Simulation summary

crystal & symmetry & system & method & remark & DOS near E$_F$ (about ±0.4 eV) [states/eV per atom] \\
\hline
V$_2$Ir$_3$Al & P4/mmm & Zn$_{Al}$ defect, 1/4 substitution & DFT-HSE06 & - & 0.593 \\
Hf$_3$TiBi$_2$P$_2$ & P3m1 & Sb$_{Bi}$ defect (next to 6 Hf), 1/8 substitution & DFT-PBEsol & - & 0.350 \\
RhAgTe$_4$ & P2/m & neutral Vac$_{Te}$ defect (4-fold site), 24-atom simulation cell & DFT (LDA) & - & 0.446 \\
CaYO4 & Cm & P substituting for O (site 2 of 4), 25% P & r2SCAN+SOC & - & 0.255 \\
PtAl$_5$ & I4/mcm & Ir$_{Pt}$ defect, 1/4 substitution & DFT-PBEsol & doubtful & 0.282 \\
Pt$_2$BiSb & P-6m2 & - & r2SCAN+SOC & - & 0.477 \\
MoAl5 & P6322 & Li substituting for Al (site 2 of 3), 10% Li & v2-sregTM & - & 0.506 \\
KCu$_4$S$_3$ & P4/mmm & - & GAM & - & 0.534 \\